PBEsol on HSE06 geometries gives Cr at the Al position (Cr(Al)) in alpha-alumina (charge 0, spin 3/2, about C3 symmetry, nucleus: Al with 6 O at 1.85 to 1.97 Å, 3.49 Å from the atom with the most spin, mean of 3 alike) a ²⁷Al CQ of 1.86 MHz and a Voronoi spin population of the atom of 0.002 electrons.
DD-PBE0 on HSE06 geometries predicts that Si on N's site in wurtzite AlN [P63mc] (charge +2, spin 3/2, about C3v symmetry, nucleus: Al with 3 N at 1.84 Å and 1 Si at 2.39 Å, 2.39 Å from the atom with the most spin, mean of 3 alike) has a ²⁷Al CQ of 16.4 MHz and a Voronoi spin population of the atom of 0.162 electrons.